At the the study of a defect (r2SCAN+rVV10, against HSE06's band edges) level, a vacant S site in Li$_{2}$Pb$_{2}$S$_{3}$ (R$\bar{3}$m) shows a defect formation energy at mid-gap under the most favorable growth conditions of 1.15 eV. At the NEVPT2 level, ordered Mg$_{0.5}$Hg$_{0.5}$O (R$\bar{3}$m) shows a position of the ³T_2(³F) band of Ni²⁺ of 1.078 eV, an E(³T_1(F)) of Ni²⁺ of 1.82 eV and a Ni²⁺ ³T_1(P) band position of 3.41 eV. According to HSE06+D3, SbAsSe$_{3}$ (Pnma) has a theoretical lowest direct bandgap of 0.91 eV, a theoretical band gap including spin-orbit coupling of 0.82 eV, a density of 5.97 g/cm³ and an energy relative to the most stable decomposition products of 10 meV atom⁻¹. According to r²SCAN, InZr6N4 (Cmcm) (face: (1 3 0), rich: N) has a γ_(130) (most stable termination, N-rich limit) of 1.45 J/m² and a (130) work function (most stable termination, N-rich limit) of 3.23 eV. At the r²SCAN level, Sr$_{6}$Ca$_{7}$ (R$\bar{3}$m) shows a highest magnetic moment on any atom of 0.07 Bohr magnetons, a magnetization of 0.01 T, an absolute spin polarisation at the Fermi level of 3 % and an E(lowest non-FM order) − E(FM) of 99 meV per magnetic atom. According to r²SCAN, Nd$_{5}$Si$_{3}$C (P6$_{3}$/mcm) (remark: 4f moments left out) has a magnetization M of 0.00 μB/atom. At the r2SCAN, calibrated level, perovskite CaIrO$_{3}$ (element: Ir) shows an IS (¹⁹³Ir) of -1.28 mm/s. According to r²SCAN, La$_{4}$AuSi$_{5}$O$_{18}$ (P1) has a density of 4.86 g/cm³, an energy relative to the most stable decomposition products of 136 meV atom⁻¹ and an E$_{coh}$ per atom of 6.29 eV per atom. At the r²SCAN level, Y$_{8}$GaAl$_{7}$O$_{24}$ (P$\bar{1}$) shows a density of 5.47 g/cm³, an energy relative to the most stable decomposition products of 8 meV atom⁻¹ and an E$_{coh}$ per atom of 6.78 eV per atom. According to r²SCAN, an isolated H solute atom in Ti$_{2}$GaC MAX phase has a ΔH$_{sol}$(H on C site) of 0.77 eV, a C-site substitutional solution enthalpy of H at solute saturation of 1.53 eV and a volume change per H atom substituting for C of -2.1 Å3. According to r²SCAN, B at an interstitial site in wurtzite GaN has a relaxation volume of one B interstitial of 17.6 Å3 and a total magnetic moment of the cell with one extra B atom relative to the pristine cell of 0.00 Bohr magnetons. According to r2SCANh, Be16Si16As31P (C2) has a cell volume per atom of 18.8 Å3/atom. According to r²SCAN, a (110)-oriented Mg$_{2}$PdAg surface (P4/mmm) has an E$_{vac}$ − E$_{F}$ of 4.06 eV. According to r²SCAN, Y4CoCu3 (Pm) has an E$_{form}$ of -0.19 eV per atom. At the the study of doping limits (r2SCAN+rVV10, against HSE06's band edges) level, BaIn$_{4}$Te$_{7}$ (Pmn2$_{1}$) shows an n-type doping limit (E$_{CBM}$ − E$_{F}$) of 0.45 eV. At the r²SCAN level, Bi$_{4}$Cu$_{4}$W$_{7}$O$_{29}$(SO$_{3}$) (P1) shows a shear modulus G of 34 GPa and a Young's modulus of 89 GPa. According to r²SCAN, Ca2Cu3Ge5 (Ibam) has a shear modulus G of 28 GPa and a Young's modulus of 76 GPa. At the r2SCAN+rVV10 level, a (10$\bar{1}$4)-oriented KTbS$_{2}$ surface (R$\bar{3}$m) (remark: 4f levels left out) shows an electron affinity E$_{ea}$ calculated with a semilocal XC functional of 2.52 eV and a semi-local DFT ionization potential (IP) of 5.11 eV. According to HSE, Ba$_{3}$SnO$_{5}$ (I4/mcm) has a cell volume per atom of 18.5 Å3/atom. At the the study of a defect (r2SCAN, against HSE06's band edges) level, interstitial Ag in CaTa4O11 (P6322) shows a defect formation energy at mid-gap under the most favorable growth conditions of 0.43 eV and an interstitial E$_{f}$ at E$_{F}$ = E$_{g}$/2 (elemental chemical potential) of 0.43 eV. At the HSE level, cryolite-type Na$_{3}$CrF$_{6}$ shows a theoretical lowest direct bandgap of 6.02 eV. According to r²SCAN, a (11$\bar{2}$0)-oriented Y$_{6}$FeBi$_{2}$ surface (P$\bar{6}$2m) has a surface formation energy of 0.88 J/m². According to r²SCAN, Zr$_{3}$CuGa$_{3}$ (Cmcm) has an E$_{form}$ of -0.57 eV per atom. According to r2SCAN+rVV10, Ag$_{2}$BeSnS$_{4}$ (I$\bar{4}$) has a bulk modulus K of 69 GPa. According to a fit to the RPA's screening (on r2SCAN's bands), BaMgO$_{2}$ (R$\bar{3}$m) has a screening parameter μ of 1.38 Å⁻¹. According to GGA-PBEsol, a (10$\bar{1}$1)-oriented Ta$_{2}$CuGa$_{3}$ surface (P6$_{3}$/mmc) has an E$_{vac}$ − E$_{F}$ of 4.39 eV. According to DD-r2SCANH, SiC$_{6}$P$_{2}$H$_{18}$Cl$_{4}$ (P2$_{1}$/c) has a bandgap difference (lowest direct − fundamental, DD-r2SCANH) of 0.00 eV. According to RPBE, the (10-13) surface of Zr2NbB6 (P6/mmm) (remark: on (10−13), next to B, Nb and Zr) has a final-state energy E$_{FS}$ for H$_{2}$ dissociation (adjacent fragments, RPBE) of -1.18 eV. According to HSE, ordered Mg$_{0.5}$Zn$_{0.5}$O (R$\bar{3}$m) has a cell volume per atom of 9.5 Å3/atom. At the r2SCAN+rVV10 level, a (10$\bar{1}$0)-oriented hexagonal Rb$_{3}$Bi surface shows a surface formation energy of 0.22 J/m². At the r2SCAN+rVV10 level, PrCuAs$_{2}$ (P4/nmm) shows a density of 7.33 g/cm³, an energy relative to the most stable decomposition products of -30 meV atom⁻¹ and a density of states at the Fermi energy of 0.21 per eV per atom. At the the study of doping limits (r2SCAN+rVV10, against HSE06's band edges) level, Cu$_{2}$ZnSiSeS$_{3}$ (Cm) shows an n-type doping limit (E$_{CBM}$ − E$_{F}$) of 1.50 eV, a p-type pinning energy relative to the VBM of 0.17 eV and a doping limit (lesser of n-type and p-type) of 0.17 eV.